First-principles data

Compound; Symmetry; System; Method; Remark; Result
AlV₂F₁₂; P2₁; -; r2SCAN+U+rVV10; the magnetic order is undecided; "maximum local magnetic moment 0.41 μ_B; J_s 0.07 T; magnitude of the spin polarization at the Fermi level 100 %; lowest energy among non-FM spin configurations, referenced to FM 0.0 meV per magnetic atom"
Ti₂OTe₂; I4/mmm; -; r²SCAN; -; "maximum local magnetic moment 0.49 μ_B; J_s 0.00 T; lowest energy among non-FM spin configurations, referenced to FM -24.3 meV per magnetic atom"
LiWO3; P-1; -; r²SCAN; -; E_f -2.27 eV per atom
double perovskite Sr2AlTaO6; Fm-3m; interstitial F; the study of a defect (r2SCAN, against HSE06's band edges); -; "mid-gap defect formation energy in the most favourable chemical-potential limit 3.16 eV; fluorine interstitial defect formation energy relative to the pure element, with the Fermi level at midgap -0.21 eV"